Calculated properties

According to r2SCAN, cubic TlBH$_{4}$ [No. 216] has a mean Bader charge (Tl) of 0.76 e, a mean Bader charge (B) of 1.78 e and a mean Bader charge (H) of -0.64 e.
At the r2SCAN level, triclinic Sb$_{2}$O(SO$_{4}$)(TeO$_{3}$) [No. 2] shows a mean Bader charge (Sb) of 2.05 e, a mean Bader charge (Te) of 2.50 e, a mean Bader charge (S) of 4.05 e and a mean Bader charge (O) of -1.33 e.